Calculated properties

transition-state theory on rev-vdW-DF2//r2SCAN+rVV10 (no better than guessing on published processes) predicts that the initial uptake of bis(cyclopentadienyl)ruthenium with no inhibitor on bare Ru(0001) versus α-cristobalite SiO2(101) with 4.9 single silanols per nm² (precursor at 10 Pa) (remark: this method missed its lab check on sticking probabilities; first steps on ideal surfaces, not a film's selectivity; this approach missed its lab check on selectivity; uptake on Ru(0001) may be too high) has a log₁₀ of the Ru(0001)-to-hydroxylated cristobalite uptake rate ratio at 250 °C of 19.5 and a log₁₀ of the Ru(0001)-to-hydroxylated cristobalite uptake rate ratio at 350 °C of 16.2.